Calculated properties

An O atom (bonded to 2 In and 1 Zn; 3.34 Å from the defect) at an O vacancy (charge 0; the missing O was bonded to 2 In and 2 Zn; nearest metals In at 1.4 Å, Zn at 1.8 Å, In at 2.4 Å, Zn at 2.8 Å and In at 3.8 Å) in am-InGaZnO4 was studied in LAK on r2SCAN geometries (remark: such values missed their lab check; a learned potential made the glass), where its ¹⁷O quadrupolar coupling constant C_Q equals -2.16 MHz.